First-principles data

Q: What does harmonic transition-state theory on RPBE//rev-vdW-DF2 give for cyclo[C(CHCH$_{3}$)CHCHCHCHCH]* → cyclo[C(CHCH$_{2}$)CHCHCHCHCH]* + H* on Ru(0001)?
A: The log10 of the forward rate constant in s⁻¹ (200 °C) is 5.8, the log10 of the forward rate constant in s⁻¹ (300 °C) is 7.1, the log10 of the forward rate constant in s⁻¹ (400 °C) is 8.0 and the log10 of the backward rate constant in s⁻¹ (300 °C, per site at unit coverages) is 5.3.

Q: What does harmonic transition-state theory on r²SCAN+rVV10//rev-vdW-DF2 give for the dissociation of adsorbed CH$_{3}$C(O)CHC(CH$_{2}$)O into adsorbed CH$_{2}$C(O)CHC(CH$_{2}$)O and H on Mo(321) (remark: the same calculation in rev-vdW-DF2 missed its lab check on barriers)?
A: The log10 of the forward rate constant in s⁻¹ (200 °C) is 7.8, the log10 of the forward rate constant in s⁻¹ (300 °C) is 8.6, the log10 of the forward rate constant in s⁻¹ (400 °C) is 9.2 and the log10 of the backward rate constant in s⁻¹ (300 °C, per site at unit coverages) is 3.9.